Na3CuTe2 (space group I4132) was studied in r2SCAN+rVV10, with faces that a learned potential relaxed and DFT didn't, where its formation energy of a 5 nm particle, from slabs that a learned potential relaxed and DFT didn't equals -0.687 eV per atom.
Within r2SCAN, with faces that a learned potential relaxed and DFT didn't, tetragonal Nb2O5 (niobium oxide) (space group I-4, No. 82) is found to have a formation energy of a 5 nm particle, from slabs that a learned potential relaxed and DFT didn't of -2.770 eV per atom.